DFT results

- Na4SnGeBr2Cl6 in Cm: r2SCAN+rVV10 K0 19 GPa
- Sc3Pd2AuSiSb2 in No. 44: DFT (PBEsol) K0 111 GPa
- Mo8O15N in No. 2: DFT (r2SCAN) K0 275 GPa
- LiInS2 (lithium thioindate) in No. 166: DFT (r2SCAN) K0 55 GPa
- Cu7S3Cl4 in No. 156: DFT (r2SCAN) K0 36 GPa
- Cs2SnBrCl5 in No. 107: DFT (r2SCAN) K0 12 GPa
- Mg2Cu in Fddd: r2SCAN+rVV10 K0 63 GPa
- YCo2Si2 in No. 12: DFT (r2SCAN) K0 135 GPa